We ran transition-state theory on PBE0-D3(BJ) on r2SCAN+rVV10 geometries on one H2 molecule in amorphous SiO₂ (densified) (remark: not checked against measurements; the glass is a bond-switching model; uncertain by an order of magnitude or more; a real film may be far more permeable) and found that its common logarithm of the infinite-dilution permeability in mol m⁻¹ s⁻¹ Pa⁻¹ at T = 25 °C (median of 5 supercells) is -26.5, its common logarithm of the infinite-dilution permeability in mol m⁻¹ s⁻¹ Pa⁻¹ at T = 200 °C (median of 5 supercells) is -21.5, its common logarithm of the infinite-dilution permeability in mol m⁻¹ s⁻¹ Pa⁻¹ at T = 400 °C (median of 5 supercells) is -19.0 and its common logarithm of the infinite-dilution permeability in mol m⁻¹ s⁻¹ Pa⁻¹ at T = 900 °C (median of 5 supercells) is -16.4.